HSEsol predicts that Pb_Ge in hexagonal-diamond germanium (site fraction 1/48) has a calculated widest gap in the density of states around E_F of 0.304 eV and a calculated ε(lowest unoccupied) − ε(highest occupied) of 0.304 eV. HSE predicts that the (110) face of tetragonal NbPd3Zn2 [P4/mmm, #123] (6.0 Å slab) has a density of electronic states g(E) within roughly 0.2 eV on either side of the Fermi level of 0.405 states/eV per atom. GGA-PBEsol predicts that TbNi2Ge2 [I4/mmm] has a density of electronic states g(E) within roughly 0.2 eV on either side of the Fermi level of 1.895 states/eV per atom, a spin polarisation of the electronic states near the Fermi level of -66.42 % and a largest on-site spin moment of 5.912 Bohr magnetons. HSE03 gives B2 InPd a density of electronic states g(E) within roughly 0.4 eV on either side of the Fermi level of 0.286 states/eV per atom. HSE12 gives the (100) face of orthorhombic CoMo3Ni2Si3 [Imm2, #44] (5.5 Å slab) an electron work function of 4.66 eV. vdW-DF-C09 predicts that the (101) face of scheelite strontium tungstate (14.8 Å slab) has an ionization potential of 5.69 eV. HISS gives a thin (100)-oriented layer of C2Nb2Zr (~10 Å thick, indexed on the ordered crystal's axes) an electron work function of 3.37 eV. r2SCAN+D3(BJ) predicts that In_Ge (next to 1 Ge and 3 P) in monoclinic AsGe3P2 [C2/m, #12] (site fraction 1/18) has a ΔE_sub of 0.24 eV.